Within r²SCAN, MgPtAgZn in F4̄3m is found to have a bulk modulus B of 123 GPa.
MnCo2Ru in P4/mmm was studied in r²SCAN, where its unsigned quadrupole coupling constant (QCC) of Co equals 12.3 MHz, its highest-frequency Co NQR line equals 2.48 MHz, its ruthenium electric field gradient (Vzz) equals -3.60 ×10²¹ V/m², its Ru quadrupolar asymmetry parameter ηQ equals 0.00, its unsigned quadrupole coupling constant (QCC) of Ru equals 40.0 MHz and its highest-frequency Ru NQR line equals 12.0 MHz.
GdTi₆Sn₄ in R3̄m was studied in r²SCAN, where its bulk modulus B equals 101 GPa.
Within r²SCAN, Pd₅PtAu₆ in Immm is found to have an unscreened plasma energy of the conduction electrons of 6.06 eV, a lowest principal unscreened plasma frequency of 5.96 eV, a negative of the ratio of the real to the imaginary part of the permittivity at 633 nm of 0.51, an absorptance averaged over the solar spectrum in the opaque limit of 33 %, a daylight transmission at 10 nm thickness of 29 % and a spectral width of the hyperbolic regime of 0.00 eV.
Within r²SCAN, Sc₆Pt₂S in P2₁/c is found to have a density of electronic states at εF of 0.85 per eV per atom.
Mg₂CuGe₂ in C2/m was studied in r²SCAN, where its Cu 3d electron count per atom (filled states) equals 9.7, its barycentre of the filled part of the Cu 3d band referenced to the Fermi energy equals -3.80 eV, its Ge 4s electron count per atom (filled states) equals 1.6, its barycentre of the filled part of the Ge 4s band referenced to the Fermi energy equals -8.93 eV, its Ge 4p electron count per atom (filled states) equals 3.8 and its barycentre of the filled part of the Ge 4p band referenced to the Fermi energy equals -3.35 eV.
Within r²SCAN, KNaGa₂H₈ in R3̄m is found to have a density-of-states mass of conduction electrons of 0.51 m_0, a CB effective density of states at 300 K of 9.2e+18 cm⁻³, an energy of the next conduction band above the lowest one of 0.63 eV, an effective mass (holes) of 1.6 m_0, a mh* (DOS) of 5.9 m_0 and an effective valence band density of states (300 K) of 3.6e+20 cm⁻³.
Sc₆C₂Sb₃ in I4/mmm was studied in r²SCAN, where its mean Sc Bader volume equals 11.6 Å³, its mean C Bader volume equals 18.6 Å³ and its mean Sb Bader volume equals 41.2 Å³.